Q: What does r²SCAN+rVV10//rev-vdW-DF2 give for solid Hf(C5Me5)(iPr-famd)Cl2 (molecular crystal, space group P212121, 4 formula units per primitive cell, hypothetical packing copied from the Zr analogue, an ordered model of a disordered crystal) (remark: the same calculation in rev-vdW-DF2 missed its lab check on differences between like compounds)?
A: The static-lattice sublimation energy is 137.0 kJ mol⁻¹ and the approximate solid-to-gas enthalpy change at 298 K (static energy change − 2RT) is 132.0 kJ mol⁻¹.

Q: What does r²SCAN+rVV10//rev-vdW-DF2 give for solid Ga(C3H9As)I3 (C3H9As has SMILES C[As](C)C) (molecular crystal, space group P-1) (remark: the same calculation in rev-vdW-DF2 missed its lab check on differences between like compounds)?
A: The static-lattice sublimation energy is 110.4 kJ mol⁻¹ and the enthalpy of sublimation at 298 K is 106.0 kJ mol⁻¹.

Q: What does r²SCAN-D4//rev-vdW-DF2 give for solid Ti(C5H5)2(OMe)Cl (molecular crystal, space group Pbca, 8 formula units per primitive cell) (remark: the same calculation in rev-vdW-DF2 missed its lab check on differences between like compounds)?
A: The static-lattice sublimation energy is 103.3 kJ mol⁻¹, the approximate solid-to-gas enthalpy change at 298 K (static energy change − 2RT) is 98.4 kJ mol⁻¹ and the D4 dispersion contribution to the static sublimation energy is 54.6 kJ mol⁻¹.

Task: estimate the rev-vdW-DF2 result for solid Zr(C17H29)(C7H7) (C17H29 has SMILES CC(C)c1c[c-](C(C)C)c(C(C)C)c1C(C)C, C7H7 has SMILES C1=CC=C[CH-]C=C1) (molecular crystal, space group P21/c, 4 formula units per primitive cell) (remark: this method missed its lab check on differences between like compounds; this functional's sublimation energies depend on the pseudopotentials).
Answer: static-lattice sublimation energy 137.4 kJ mol⁻¹, approximate solid-to-gas enthalpy change at 298 K (static energy change − 2RT) 132.4 kJ mol⁻¹, energy required to separate the crystal into isolated molecules frozen at their crystal geometry 142.4 kJ mol⁻¹ and negative of the monomer deformation energy in the crystal (−E_def) -5.0 kJ mol⁻¹